Computed values

According to the study of adsorption in BEEF-vdW (on RPBE's structures), the HfGe (210) surface [Pnma] (slab: large) has a σ$_{BEEF}$-vdW(ΔE$_{ads}$(O)) of 0.27 eV.
According to the study of adsorption in BEEF-vdW (on RPBE's structures), the Y$_2$Pd$_6$B (112) surface [P4/mmm] (slab: large) has a σ$_{BEEF}$-vdW(ΔE$_{ads}$(O)) of 0.34 eV.
According to the study of adsorption in BEEF-vdW (on RPBE's structures), the Sc$_4$ZrN$_5$ (010) surface [Immm] has a σ$_{BEEF}$-vdW(ΔE$_{ads}$(O)) of 0.45 eV.
At the the study of adsorption in BEEF-vdW (on RPBE's structures) level, the Sc$_3$HfHgB$_7$ (0001) surface [P-31m] (slab: large) shows a σ$_{BEEF}$-vdW(ΔE$_{ads}$(O)) of 0.25 eV.
At the the study of adsorption in BEEF-vdW (on RPBE's structures) level, the LiHf$_2$ZrS$_6$ (0001) surface [P-31m] (slab: large) shows a σ$_{BEEF}$-vdW(ΔE$_{ads}$(O)) of 0.40 eV.
According to the study of adsorption in BEEF-vdW (on RPBE's structures), the (001) surface of MnCoPt2 [P2/m] (slab: large) has a σ$_{BEEF}$-vdW(ΔE$_{ads}$(O)) of 0.22 eV.
At the the study of adsorption in BEEF-vdW (on RPBE's structures) level, the (100) surface of Ge2Ru3O10 [Cmmm] (slab: large) shows a σ$_{BEEF}$-vdW(ΔE$_{ads}$(O)) of 0.14 eV, a σ(E$_{ads}$) of OOH from the BEEF-vdW ensemble of 0.32 eV and a standard deviation of E$_{ads}$(O) − E$_{ads}$(OOH) over the BEEF-vdW ensemble of 0.29 eV.
At the the study of adsorption in BEEF-vdW (on RPBE's structures) level, the (010) surface of PdRhSe2S2 [Pca21] (slab: large) shows a σ$_{BEEF}$-vdW(ΔE$_{ads}$(O)) of 0.13 eV, a σ(E$_{ads}$) of OOH from the BEEF-vdW ensemble of 0.30 eV and a standard deviation of E$_{ads}$(O) − E$_{ads}$(OOH) over the BEEF-vdW ensemble of 0.18 eV.
According to the study of adsorption in BEEF-vdW (on RPBE's structures), the CoNi (0001) surface [R-3m] (slab: large) has a σ$_{BEEF}$-vdW(ΔE$_{ads}$(O)) of 0.19 eV.
At the the study of adsorption in BEEF-vdW (on RPBE's structures) level, the Sc$_2$BiSb (10-14) surface [R-3m] (slab: large) shows a σ$_{BEEF}$-vdW(ΔE$_{ads}$(O)) of 0.35 eV.
According to the study of adsorption in BEEF-vdW (on RPBE's structures), the (10-1) surface of Zr5TaC6 [C2/m] has a σ$_{BEEF}$-vdW(ΔE$_{ads}$(O)) of 0.14 eV.
According to the study of adsorption in BEEF-vdW (on RPBE's structures), the Co$_3$Ga$_2$ (110) surface [P4/mmm] has a σ$_{BEEF}$-vdW(ΔE$_{ads}$(O)) of 0.19 eV.
At the the study of adsorption in BEEF-vdW (on RPBE's structures) level, the Ag$_4$ZnGa$_3$O$_8$ (10-11) surface [R-3m] (slab: large) shows a σ$_{BEEF}$-vdW(ΔE$_{ads}$(O)) of 0.11 eV, a σ(E$_{ads}$) of OOH from the BEEF-vdW ensemble of 0.26 eV and a standard deviation of E$_{ads}$(O) − E$_{ads}$(OOH) over the BEEF-vdW ensemble of 0.18 eV.